Simulation summary

DFT-r2SCAN run on La2Ta2O7F2 (space group C2/m, monoclinic) finished: shear modulus = 53.9 GPa, Young's modulus = 142 GPa, Poisson ratio = 0.32, density = 7.06 g/cm³, hydrostatic bulk modulus = 120 GPa, universal anisotropy index = 1.9
r²SCAN+U run on Ba3Cr2ZrO9 (space group C2, monoclinic) finished: shear modulus = 103 GPa, Young's modulus = 253 GPa, Poisson ratio = 0.22, density = 6.42 g/cm³, hydrostatic bulk modulus = 151 GPa, universal anisotropy index = 0.10
r²SCAN+rVV10 run on CdSnSbP (space group I212121, orthorhombic) finished: shear modulus = 23.6 GPa, Young's modulus = 61.7 GPa, Poisson ratio = 0.31, density = 5.40 g/cm³, hydrostatic bulk modulus = 53.2 GPa, universal anisotropy index = 0.66
DFT-r2SCAN run on Cu2InAlSe4 (space group I-4) finished: shear modulus = 26.8 GPa, Young's modulus = 70.8 GPa, Poisson ratio = 0.32, density = 5.27 g/cm³, hydrostatic bulk modulus = 66.2 GPa, universal anisotropy index = 0.82
DFT-r2SCAN run on V3Ru3Si2 (space group R3m) finished: shear modulus = 123 GPa, Young's modulus = 317 GPa, Poisson ratio = 0.29, density = 8.31 g/cm³, hydrostatic bulk modulus = 255 GPa, universal anisotropy index = 0.03
DFT-r2SCAN run on Dy4Ir7Ge6 (space group Im-3m, cubic) finished: shear modulus = 106 GPa, Young's modulus = 264 GPa, Poisson ratio = 0.25, density = 13.9 g/cm³, hydrostatic bulk modulus = 174 GPa, universal anisotropy index = 0.04
DFT-r2SCAN run on Y3RhGa3Sn2 (space group P-62m) finished: shear modulus = 48.2 GPa, Young's modulus = 119 GPa, Poisson ratio = 0.23, density = 6.91 g/cm³, hydrostatic bulk modulus = 74.0 GPa, universal anisotropy index = 0.64
DFT-r2SCAN run on Ti2TaGe (space group P4/mmm, tetragonal) finished: shear modulus = 46.7 GPa, Young's modulus = 127 GPa, Poisson ratio = 0.36, density = 8.87 g/cm³, hydrostatic bulk modulus = 150 GPa, universal anisotropy index = 6.0